Computed values

We ran vdW-DF3-opt2 on Cs_Rb in RbCuO2 (C2/c, #15) (1 of 8 replaced) and found that its substitutional energy is 0.01 eV.
When Si substituting for Ge in Sc4Ir7Ge6 (Im-3m) (1 in 12) is calculated with MS-B86bl (remark: doubtful: it includes the strain energy of another functional's geometry), the substitutional energy is -0.40 eV.
When the La3IrPt(100) surface (C2/m, #12) (14.2 Å slab) is calculated with DFT-PBEsol, the work function is 2.73 eV.
When the La3Pt2NiZnSn2(110) surface (Amm2, #38) (7.8 Å slab) is calculated with DFT-HSE06 (remark: doubtful: the average over energy may be far from the value at the Fermi level itself, and can even change the other way), the density of states within about 0.2 eV of the Fermi energy is 0.365 states/eV per atom.